DFT results

Compound  Symmetry  Case  Method  Result  lab value
Lu₂Pd  I4/mmm  -  DFT-r2SCAN  volumetric mass density 10.68 g/cm3; E_coh 4.83 eV atom⁻¹; density of states at the Fermi energy 0.769 per eV per atom  -
Rb₁₅Ag₈Tb₈CuCl₄₈  R3m  -  r2SCAN+rVV10  volumetric mass density 3.63 g/cm3; energy above the lowest-energy combination of other phases 43 meV/atom  -
Zn2SnGeN4  Pmn21  -  r2SCAN+rVV10  volumetric mass density 6.41 g/cm3; energy above the lowest-energy combination of other phases 10 meV/atom; E_coh 4.02 eV atom⁻¹  -
W₁₈O₅₃  P-1  -  DFT-r2SCAN  volumetric mass density 6.89 g/cm3; energy above the lowest-energy combination of other phases 19 meV/atom; E_coh 6.44 eV atom⁻¹; density of states at the Fermi energy 0.07 per eV per atom  -
UO₂(SO₄)  P-1  -  r2SCAN+rVV10  volumetric mass density 5.16 g/cm3; energy above the lowest-energy combination of other phases 26 meV/atom; E_coh 5.63 eV atom⁻¹  UO2(SO4) (phase not stated): density 5.24 g/cm³
Ac2SiSe  I41/amd  -  DFT-r2SCAN  volumetric mass density 6.96 g/cm3; energy above the lowest-energy combination of other phases -10 meV/atom; E_coh 5.06 eV atom⁻¹; density of states at the Fermi energy 0.14 per eV per atom  -
YNi₄Ge  P6₂22  -  DFT-r2SCAN  volumetric mass density 7.99 g/cm3; energy above the lowest-energy combination of other phases 22 meV/atom; E_coh 4.89 eV atom⁻¹; density of states at the Fermi energy 0.82 per eV per atom  -
Os₂Al₂Si  I4/mmm  -  DFT-r2SCAN  volumetric mass density 11.58 g/cm3; energy above the lowest-energy combination of other phases 89 meV/atom; E_coh 6.08 eV atom⁻¹; density of states at the Fermi energy 0.04 per eV per atom  -
ordered NaIn₀.₅Ga₀.₅Te₂  I-42m  -  r2SCAN+rVV10  volumetric mass density 5.18 g/cm3; energy above the lowest-energy combination of other phases 3 meV/atom; E_coh 2.95 eV atom⁻¹  -
Bi₈GeV₇O₃₂  P1  -  DFT-r2SCAN  volumetric mass density 6.83 g/cm3; energy above the lowest-energy combination of other phases 32 meV/atom; E_coh 5.04 eV atom⁻¹  -
ordered Zn₂Te₂.₅S₀.₅  Pmmn  no spin  DFT-r2SCAN  volumetric mass density 5.73 g/cm3; E_coh 2.31 eV atom⁻¹; density of states at the Fermi energy 0.07 per eV per atom  -
Bi2NiO4  P42/mbc  -  DFT-r2SCAN  volumetric mass density 8.15 g/cm3; energy above the lowest-energy combination of other phases 34 meV/atom; E_coh 4.16 eV atom⁻¹  -
Ta₆RhSe₂  I4/mmm  -  rev-vdW-DF2  volumetric mass density 13.63 g/cm3; energy above the lowest-energy combination of other phases 54 meV/atom; density of states at the Fermi energy 0.61 per eV per atom  -
RbAgMgCdSe₄  P3m1  no spin  DFT-r2SCAN  volumetric mass density 4.83 g/cm3; E_coh 2.76 eV atom⁻¹; density of states at the Fermi energy 0.159 per eV per atom  -
Li₃Ag₉Te₂  P2₁/m  -  DFT-r2SCAN  volumetric mass density 7.28 g/cm3; energy above the lowest-energy combination of other phases 51 meV/atom; E_coh 2.85 eV atom⁻¹; density of states at the Fermi energy 0.20 per eV per atom  -
PrAg₁₆Ga₈Al₇Se₃₂  P1  -  HSEsol  volumetric mass density 5.45 g/cm3; energy above the lowest-energy combination of other phases 22 meV/atom  -
CsScZr₂SbTe  P4mm  -  DFT-r2SCAN  volumetric mass density 5.79 g/cm3; energy above the lowest-energy combination of other phases 145 meV/atom; E_coh 4.30 eV atom⁻¹; density of states at the Fermi energy 0.13 per eV per atom  -
SrFeO₄  Pnma  -  DFT-r2SCAN  volumetric mass density 4.20 g/cm3; E_coh 4.82 eV atom⁻¹  -
WNi₂  Immm  no spin  DFT-r2SCAN  volumetric mass density 13.77 g/cm3; E_coh 5.79 eV atom⁻¹; density of states at the Fermi energy 0.581 per eV per atom  -
K2YHfAu4  P4/mmm  -  DFT-PBEsol  volumetric mass density 9.46 g/cm3; energy above the lowest-energy combination of other phases 161 meV/atom; density of states at the Fermi energy 0.42 per eV per atom  -
ScMgFe₂Ir₄  P4/mmm  -  DFT-r2SCAN  volumetric mass density 13.59 g/cm3; energy above the lowest-energy combination of other phases 43 meV/atom; E_coh 5.89 eV atom⁻¹; density of states at the Fermi energy 0.20 per eV per atom  -
SrSn₂Bi  R-3m  -  DFT-r2SCAN  volumetric mass density 7.16 g/cm3; energy above the lowest-energy combination of other phases 85 meV/atom; E_coh 3.05 eV atom⁻¹; density of states at the Fermi energy 0.41 per eV per atom  -
CaBiMgO₂(AsO₄)  Pnma  -  DFT-r2SCAN  volumetric mass density 5.21 g/cm3; energy above the lowest-energy combination of other phases 7 meV/atom; E_coh 4.80 eV atom⁻¹  -
RuOF2  C2/c  -  DFT-r2SCAN  volumetric mass density 5.17 g/cm3; energy above the lowest-energy combination of other phases 5 meV/atom; E_coh 4.38 eV atom⁻¹  -
CrB-type YSi  -  -  DFT-PBEsol  volumetric mass density 4.61 g/cm3; energy above the lowest-energy combination of other phases -89 meV/atom; density of states at the Fermi energy 0.53 per eV per atom  density 4.53 g/cm³ (X-ray)
Be₂OS  I-42d  -  DFT-r2SCAN  volumetric mass density 2.69 g/cm3; energy above the lowest-energy combination of other phases 236 meV/atom; E_coh 5.21 eV atom⁻¹  -
TaNbC  Pnma  -  DFT-r2SCAN  volumetric mass density 11.35 g/cm3; energy above the lowest-energy combination of other phases 10 meV/atom; E_coh 7.98 eV atom⁻¹; density of states at the Fermi energy 0.25 per eV per atom  -
Ba₂HfTaO₆  P4/mmm  -  DFT-r2SCAN  volumetric mass density 8.58 g/cm3; energy above the lowest-energy combination of other phases 36 meV/atom; E_coh 6.93 eV atom⁻¹; density of states at the Fermi energy 0.20 per eV per atom  -
La3HfN4  P2/c  -  DFT-r2SCAN  volumetric mass density 8.25 g/cm3; energy above the lowest-energy combination of other phases 42 meV/atom; E_coh 6.28 eV atom⁻¹; density of states at the Fermi energy 0.20 per eV per atom  -
SmAgTe₂  P-42₁m  -  r2SCAN+rVV10  volumetric mass density 6.99 g/cm3; energy above the lowest-energy combination of other phases 22 meV/atom  -
BaSrSn  Pnma  -  r2SCAN+rVV10  volumetric mass density 4.67 g/cm3; energy above the lowest-energy combination of other phases -22 meV/atom; E_coh 3.35 eV atom⁻¹  -
Al₉O₁₄  C2/m  -  DFT-r2SCAN  volumetric mass density 3.48 g/cm3; energy above the lowest-energy combination of other phases 69 meV/atom; E_coh 6.30 eV atom⁻¹; density of states at the Fermi energy 0.19 per eV per atom  -